Sr3Zr2O7 member of the Ruddlesden-Popper homologous series, (001) film at +2% biaxial strain, space group Cmc21, the ideal Ruddlesden-Popper cell's axes a ≤ b
functional: r2SCAN+rVV10
remark: not checked against measurements
mean polar displacement of Zr along a: 0.029 Å
mean polar displacement of Zr along b: 0.029 Å
mean polar displacement of Zr along c: 0.000 Å